First-principles data

## an O vacancy near the interface of amorphous HfO2 on amorphous Al2O3, 0.3 Å into the amorphous Al2O3 from interface 2, at a site bonded to 1 Al + 2 Hf
hybrid DFT (HSE06) results
remark: one site in one model; the defect moves or rebonds away from this site
total spin magnetic moment (q = +2): 0.00 μ_B
closest Al···Hf approach across the vacancy at charge state +2: 3.23 Å

## NH2/NH-terminated β-Si3N4(0001) with 6.0 NH2 nm⁻² and 6.0 NH nm⁻², C atom (in C8H10O2Ru; bonded to 2 H, C and Ru; one of 2 alike) of the adsorbed product of the step Ru(dmbd)(CO)3 → Ru(dmbd)(CO)2* + CO (dmbd = 2,3-dimethylbutadiene), surface coverage 0.67 nm⁻²
r2SCAN ΔSCF on r2SCAN+rVV10 geometries results
remark: its lab check passed, but had no case like this; the product may have lower forms
binding energy E_b of the carbon 1s level with respect to the vacuum level of the surface without adsorbates (calibrated to one measured line): 287.75 eV

## V_O point defect at the 180° DW on (100) in o-HfO2 (Pca2_1), tetragonal mode preserved across the wall, polar layers in registry, charge state +2, defect at (0.25, 0.75, 0.25) in the nonpolar parent cell, 3-fold coordinated O site, one defect per 51 Å² of wall, wall motion with O remaining inside its cation tetrahedron
PBEsol on r2SCAN+rVV10 geometries results
remark: not checked against measurements; the defect changes its form as the wall passes; a layer can be half reversed, so the wall's places are only nominal; the wall slides freely from some places; the fixed cell favours places midway through a step; depends on the cell's width; a well on the path isn't counted; uncorrected for its images' field, which can attract the wall
largest overall uphill energy for the domain wall to get past the defect, easier of the two directions: 0.886 eV
E_a for domain-wall motion past the defect (overall, hard direction): 0.893 eV

## adsorbate-free (100) surface of Si0.5Ge0.5 with p(2×2)-ordered tilted dimers, C atom (bonded to O and 2 C, and to Ge of the surface) of intact adsorbed hexafluoroacetylacetone (enol), surface coverage 0.82 nm⁻²
r2SCAN on r2SCAN+rVV10 geometries results
remark: one random arrangement of the alloy
Q_Bader of C (ground state): 0.29 e
final-state Bader charge of C, including the core-hole charge: -0.57 e
adsorbate Bader electron gain in the core-hole state (overstates charge transfer): 0.45

## ionizing collision of an electron with a free SiHClBr2 molecule producing SiHClBr + Br⁺ + 2e
CCSD(T)//ωB97X-D3(BJ) results
remark: not checked against measurements
thermodynamic energy threshold E_thr at 0 K: 15.58 eV

## gas-phase reaction PCl2(SH) → PCl2 + SH
a collision-limit estimate on ωB97M-V//PBE0-D3(BJ) results
remark: not checked against measurements
common logarithm of an upper bound on the high-pressure-limit rate constant in s⁻¹ at 200 °C: -11.5
common logarithm of an upper bound on the high-pressure-limit rate constant in s⁻¹ at 300 °C: -6.5
common logarithm of an upper bound on the high-pressure-limit rate constant in s⁻¹ at 400 °C: -3.0

## W adatom on W(1 ML)/Mo(110), pseudomorphic
RPBE results
remark: the same calculation in r2SCAN+rVV10 missed its lab check on metal adatoms; the added element's arrangement is assumed
adsorption energy relative to the free atom (negative = bound): -6.450 eV

## AlN (space group P63mc), ordered substitutional alloy with Ga occupying 1/6 of the Al sites, B4 parent lattice, cell formula Al5GaN6, cell symmetry P31m, total charge 0, tensile axis [0001], uniaxial stress conditions
DFT-PBEsol results
remark: not checked against measurements; earlier instabilities weren't tested
theoretical tensile strength, taken at the first true-stress peak: 39.5 GPa
nominal tensile strain at the stress maximum: 15 %
change in ideal tensile strength relative to the pure host: -3.8 %

## BaTiO3 perovskite, monoclinic Cm film, (110) epitaxy, isotropic in-plane strain +2%, pseudocubic b ≥ a
PBEsol on r2SCAN+rVV10 geometries results
remark: not checked against measurements
⟨Z*_aa⟩ of Ba: 2.78 e
average Born effective charge of Ba along the b axis: 2.78 e
avg. Ba Born effective charge (BEC, cc component): 2.82 e
⟨Z*_aa⟩ of Ti: 5.93 e
average Born effective charge of Ti along the b axis: 5.93 e
avg. Ti Born effective charge (BEC, cc component): 5.52 e

## gas-phase dissociative electron attachment e⁻ + Si(OMe)3(OAc) → Si(OMe)2(OAc) + OCH3⁻
ωB97M-V//ωB97X-D3(BJ) results
remark: not checked against measurements
thermodynamic energy threshold E_thr at 0 K: 3.51 eV

## gas-phase reaction Si(CH3)3(NHSi(CH3)3) + Si(OH)(OSiH3)3 → Si(CH3)3(OSi(OSiH3)3) + Si(CH3)3(NH2), second reactant: a molecular model of a lone silanol; surface modeled: silica
PBE0-D3(BJ)//ωB97X-D3(BJ) results
remark: not checked against measurements
enthalpy change of the reaction at 298 K: -58.9 kJ/mol

## wurtzite ZnO (space group P63mc), interstitial Pd
DFT (r2SCAN) results
remark: this charge state isn't settled
Bader charge of the Pd atom in charge state +2: 0.80 e

## aqueous [Ba(NO3)(H2O)8]⁺, distorted capped square antiprismatic, singlet, ligand bound by 1 O; ligand, in any protonation state: nitrate
ωB97M-V/SMD//B3LYP-D4 with no outer waters results
highest occupied molecular orbital (HOMO) energy: -10.259 eV
ε_LUMO (orbital may be diffuse): 0.288 eV
solvation free energy (continuum model): -381.7 kJ/mol
dipole moment relative to the centre of mass: 19.30 D

## clean (100) surface of TiN, bis(ethylbenzene)molybdenum adsorbed on a full inhibitor layer of butanal (bound by butanal → C4H7O* + ½ H2; 5.6 per nm²), less one molecule per cell,, 1.78 nm² supercell, gas pressure 10 Pa
transition-state theory on optB88-vdW//r2SCAN+rVV10 results
remark: not checked against measurements; with estimated vibrations
log10 of the fractional coverage of physisorbed or chemisorbed intact molecules in equilibrium with the gas at 250 °C, not counting reactions: -4.3

## NaCl-type Al0.67Sc0.33N with Hf on 12.5% of cation sites, compensated by 4.17% cation-site vacancies, stress-free, Al24Sc16Hf6N48 SQS supercell, one configuration
DFT (r2SCAN) results
remark: the same calculation in r2SCAN+rVV10 missed its lab check
energy referenced to the wurtzite polymorph: 61.6 meV per formula unit

## free pair of neutral yttrium and indium atoms, lowest electronic state found, head-on collision, vs. center-of-mass energy
scalar-relativistic Hartree-Fock results
remark: not checked against measurements
internuclear separation at closest approach for E = 1000 eV: 0.693 Å
internuclear separation at closest approach for E = 3000 eV: 0.4876 Å

## free-standing (100) slab of antipolar orthorhombic (Pbca) ZrO2 with 6 cation layers, ε_∥ = -3% (biaxial), both faces clean, (hkl) in the 10.1 × 5.3 × 5.1 Å setting
HSE06 on r2SCAN+rVV10 geometries results
remark: not checked against measurements; the k-mesh can miss a band edge
bulk-referenced electron affinity (average of the two surfaces): 3.21 eV

## the reaction Ti(N(CH3)2)4* → Ti(N(CH3)2)3* + N(CH3)2* on Si-terminated C54-TiSi2(111) precovered with 8.8 Si per nm², 1.82 nm² cell
harmonic transition-state theory on r2SCAN+rVV10//rev-vdW-DF2 results
remark: the same calculation in rev-vdW-DF2 missed its lab check on clean surfaces' barriers; the barrier may be far too high, as the path may not begin at the reactant's lowest pose; the search may have missed a lower arrangement of the layer; DFT didn't follow the whole path
log10 of the forward rate coefficient in s⁻¹ at 200 °C: 3.1
log10 of the forward rate coefficient in s⁻¹ at 300 °C: 4.9
log10 of the forward rate coefficient in s⁻¹ at 400 °C: 6.3
reactive sticking coefficient at 300 °C (log10): -0.3

## gas-phase dissociative ionization e⁻ + AlEt2Cl → AlEtCl + C2H5⁺ + 2 e⁻
ωB97M-V//ωB97X-D3(BJ) results
remark: not checked against measurements
thermodynamic energy threshold E_thr at 0 K: 11.34 eV

## aqueous conversion of [Cu(NCS)(H2O)3] (distorted tetrahedral, singlet, ligand bound by 1 N) to [Cu(NCS)(H2O)2] (T-shaped, singlet, ligand bound by 1 N), balanced by liquid water; ligand, in any protonation state: thiocyanate
r2SCAN-D4/SMD//B3LYP-D4 with no outer waters results
remark: not checked against measurements
standard ΔG at 25 °C: -7.1 kJ/mol

## the reaction CH2N* → HCN* + H* on Al-terminated γ-TiAl(110)
r2SCAN+rVV10//rev-vdW-DF2 results
remark: not checked against measurements; the slab's lower magnetic state isn't used
reaction energy relative to isolated adsorbed species, without coadsorbate interactions: -0.18 eV

## wurtzite CoO(0001) with 5.7 bridging OH per nm² (a model of native cobalt oxide), reaction Ru(tmm)(CO)3 → C7H5O3Ru* + H* (by C-H scission, and then H2O leaves to the gas; Ru(tmm)(CO)3 = tricarbonyl(trimethylenemethane)ruthenium) at a full inhibitor layer of acetylacetone (enol) (bound by Hacac + OH* → C5H7O2* + H2O; 2.8 per nm²), 1.40 nm² supercell, gas pressure 10 Pa
transition-state theory on HSE06-D3(BJ)//r2SCAN+rVV10 results
remark: not checked against measurements; with estimated vibrations
lg(r_net / s⁻¹) per site, competing pathways excluded, T = 150 °C: -29.8
lg(r_net / s⁻¹) per site, competing pathways excluded, T = 250 °C: -23.5
lg(r_net / s⁻¹) per site, competing pathways excluded, T = 350 °C: -19.3

## SiO2 (amorphous, surface OH: 4.1 nm⁻²), band of the Si-O stretch of OH bonded to Si (mixed with the motion of the slab's own bonds; the lower in wavenumber of 2 such; one mode per cell) at the reacting site before the step O-SiHCl2* + H2O → O-SiHCl(OH)* + HCl (earlier: SiHCl3 binds at O-H and loses Cl as HCl), cell covering 1.5 square nanometres
r2SCAN+rVV10 results
remark: one small patch, and a learned potential made the glass
average length of the bonds undergoing the stretching vibration: 1.626 Å
longitudinal interatomic force constant (Cartesian IFC) of the bond: 26.2 eV/Å²
contrib. of named motion to band: 73 %

## pre-reaction complex of the gas-phase ligand exchange MoO2Br2 + AlI3 → MoO2BrI + AlBrI2, S = 0
r2SCAN-D4//ωB97X-D3(BJ) results
remark: not checked against measurements
H − H(separated reactants) at 298 K: -75.0 kJ/mol

## the fourth transition state in the aqueous cleavage of the Si-O bond of Si(OH)2(O⁻)-OSiH3 (a cluster model of SiO2 in an alkali) by water (helped by H3PO4), 3 further explicit waters, etchant at 1 mol/L, associative path; at this point: Si-O breaks
ωB97M-V/SMD//B3LYP-D4 results
WBI of the Si–O bond to the leaving group: 0.21
intrinsic atomic orbital (IAO) charge on the Si center: 1.90 e
q_IAO(leaving O): -0.87 e

## aqueous conversion of [CoF2(OH)(H2O)3]⁻ (octahedral, quartet) to [CoF2(OH)(H2O)]⁻ (tetrahedral, quartet), equation balanced using liquid H2O
ωB97M-V/SMD//B3LYP-D4 with 12 explicit outer waters and a learned potential's vibrations results
remark: not checked against measurements; unsure by about 10 kJ/mol
standard ΔG at 25 °C: 21.0 kJ/mol

## zinc-blende BAs, phosphorus incorporated on the arsenic sublattice, with 1 × 10²⁰ cm⁻³ of charge-neutral defects
PBEsol (partly with r2SCAN force constants) + T-matrix and Boltzmann transport results
remark: the same calculation in r2SCAN missed its lab check
reduction in lattice thermal conductivity at 300 K: 80 %
additional thermal resistivity at 300 K: 3.1 m K/kW

## polar Pca2₁ HfO2 containing B on 12.5% of cation sites together with compensating O-site vacancies on 3.12% of O sites, stress-free, Hf28B4O62 SQS supercell, one configuration
r2SCAN+rVV10 results
orientationally averaged static dielectric constant, clamped cell: 19.9
ε_a at fixed strain (static, long axis): 17.2
ε_22^S (static): 20.1
ε_c at fixed strain (static, polar axis): 22.3

## amorphous InGaZnO4 with 6.9×10¹⁴ OH/cm², reaction O-AlMe2* + H2O → O-AlMe(OH)* + CH4 (co-reactant's ligand exchange; following O-H* + AlMe3 → O-AlMe2* + CH4; the grafted Al is bonded to one O and one OH of the surface), cell cross-section 1.16 nm² parallel to the surface
ωB97M-V//r2SCAN+rVV10 results
remark: not checked against measurements; one patch of a glass that a learned potential made
pre-reaction adsorption energy, negative when bound: -0.80 eV
ΔE_rxn from the separated reactants to the separated products, at the most favourable site found: -1.69 eV

## gas-phase dissociative ionization e⁻ + InMe2(SMe) → InMe(SMe) + CH3⁺ + 2 e⁻
r2SCAN-D4//ωB97X-D3(BJ) results
remark: not checked against measurements
thermodynamic energy threshold E_thr at 0 K: 12.52 eV

## gaseous As(vinyl)2⁺, singlet, cation of: divinylarsenic
ωB97X-D3(BJ) results
ZPE: 2.337 eV

## the gas-phase reaction Ru(tmm)(CO)2 + Si(OH)(NH2)3 → RuH(OSi(NH2)3)(tmm)(CO)2, second reactant: a molecular model of a silanol on nitride; surface modeled: silicon nitride; tmm: trimethylenemethane
ωB97X-D3(BJ) results
entropy change from separated reactants to the triplet-path TS at 298 K and 1 bar: -174.6 J/(mol K)
ΔZPE‡ relative to separated reactants (triplet path): -17.2 kJ/mol